DFT results

OsRe2I9 (space group P21/m) by r2SCAN+rVV10 → bulk modulus 14 GPa
olivine-type CaMnGeO<sub>4</sub> by DFT-r2SCAN → bulk modulus 107 GPa